First-principles data

gaseous Rh(Me-amd)(CO)2, 10 Pa in 100 Pa of N2, Me-amd: N,N'-dimethylacetamidinate by unimolecular rate theory on CCSD(T)//PBE0-D3(BJ) (remark: the same calculation in ωB97M-V missed its lab check on main-group rates) => lg(k_upper / s⁻¹) at 100 °C, one-step unimolecular decomposition, sum over channels -11.8, lg(k_upper / s⁻¹) at 200 °C, one-step unimolecular decomposition, sum over channels -5.5, lg(k_upper / s⁻¹) at 300 °C, one-step unimolecular decomposition, sum over channels -1.4, lg(k_upper / s⁻¹) at 400 °C, one-step unimolecular decomposition, sum over channels 1.5, temperature at which the maximum estimate of the total one-step unimolecular dissociation rate reaches 0.01 s⁻¹ 280 °C